HSE06 hybrid DFT gives a substitutional tantalum impurity at the vanadium site in α-TeVO<sub>4</sub> (P2<sub>1</sub>/c) (on 1 of 8 sublattice sites) a cell length a of 5.141 Å, a lattice constant b of 5.005 Å, a unit cell dimension c of 12.69 Å, a ⟨d<sub>NN</sub>⟩ (dopant site, 6-fold coordination) of 1.994 Å and a ΔV<sub>atom</sub>/V<sub>atom</sub> of 1.732 %.